LiRh in P-6m2, neutral Rh vacancy, 36-atom cell by LDA (remark: doubtful) → density of states within about 0.4 eV of the Fermi level 0.685 states/eV per atom
orthorhombic ordered Zr0.2Ti0.8N (001) in #71, 7.6-Å-thick slab by r2SCAN → work function 2.91 eV
B1 tantalum(IV) carbide (110), 9.4-Å-thick slab by SevenNet-0 (machine-learned potential) → surface energy 2.76 J/m²; vs experiment: TaC (phase not stated): mean surface energy 1.29 J/m² (1373 K)
body-centered cubic elemental rubidium, substitutional Cs (Cs_Rb), 1 of 32 replaced by r2SCAN → substitution energy 0.00 eV
monoclinic GaAl2In3P2As4 in #5 by r2SCAN → electron effective mass 0.08 electron masses
rhombohedral zinc germanium dinitride (ZnGeN2) in #166 by HSE06@PBE → calculated widest gap near the Fermi level 1.866 eV, calculated gap between filled and empty levels 1.866 eV; vs experiment: ZnGeN2 (orthorhombic, Pna21): band gap 3.3 eV (direct)
cubic ZnMgSc4S8 in #216 by PET-OMAD-S (machine-learned potential) → shear modulus (Hill average) 29.96 GPa, Young's modulus (Hill average) 79.38 GPa, highest zone-centre vibration of the computed cell 366.6 cm⁻¹, energy of mixing from Sc2ZnS4 and Sc2MgS4 in the Fd-3m structure 2.197 meV/atom
germanium(II) sulfide (GeS), sheet by LDA → electron affinity 3.49 eV
ZrS3, sheet by PET-OMat-S (machine-learned potential) → mean in-plane Young's modulus of the sheet 79.90 N/m
trigonal tellurium in #152, neutral O interstitial defect (O_i), 27-atom cell, μ_i = μ_i(pure element) by PBE (remark: doubtful: it includes the strain energy of another functional's geometry) → formation energy -0.47 eV
tetragonal ordered Ge0.75Sn0.25 in #115 by PBEsol → density of states within about 0.4 eV of the Fermi level 0.068 states/eV per atom
InGaN2 in P3m1, neutral Ga vacancy (site 2 of 2), 32-atom cell, from the pure elements by PBE (remark: doubtful: it includes the strain energy of another functional's geometry) → formation energy 6.19 eV